Calculated properties

Compound	Symmetry	Theory	Result
C13H13ClN2O	P-1	r2SCAN + spin-orbit coupling	hole-band spin splitting 0.00 meV; VB spin-splitting coefficient α 0.00 eV Å; energy separation of the spin-split conduction bands 0.00 meV; CB spin-splitting coefficient α 0.00 eV Å
YAgO3	Pbcm, #57	r2SCAN + spin-orbit coupling	hole-band spin splitting 0.00 meV; VB spin-splitting coefficient α 0.00 eV Å; energy separation of the spin-split conduction bands 0.00 meV; CB spin-splitting coefficient α 0.00 eV Å
CeY2UO8	Pmmm, #47	r2SCAN + spin-orbit coupling	hole-band spin splitting 0.00 meV; VB spin-splitting coefficient α 0.00 eV Å; energy separation of the spin-split conduction bands 0.00 meV; CB spin-splitting coefficient α 0.00 eV Å
Lu3Y13O24	P1, #1	r2SCAN + spin-orbit coupling	hole-band spin splitting 17 meV; energy separation of the spin-split conduction bands 0.00 meV
Ce2O(PO4)2	Cmce, #64	r2SCAN + spin-orbit coupling	hole-band spin splitting 0.00 meV; VB spin-splitting coefficient α 0.00 eV Å; energy separation of the spin-split conduction bands 0.00 meV; CB spin-splitting coefficient α 0.00 eV Å
Tl3AgS2	C2/m, #12	r2SCAN + spin-orbit coupling	hole-band spin splitting 0.00 meV; VB spin-splitting coefficient α 0.00 eV Å; energy separation of the spin-split conduction bands 0.00 meV; CB spin-splitting coefficient α 0.00 eV Å
BaGaF5	C2/c, #15	r2SCAN + spin-orbit coupling	hole-band spin splitting 0.00 meV; VB spin-splitting coefficient α 0.00 eV Å; energy separation of the spin-split conduction bands 0.00 meV; CB spin-splitting coefficient α 0.00 eV Å
Rh2S2BrCl	Cm, #8	r2SCAN + spin-orbit coupling	hole-band spin splitting 12 meV; VB spin-splitting coefficient α 0.10 eV Å; energy separation of the spin-split conduction bands 0.00 meV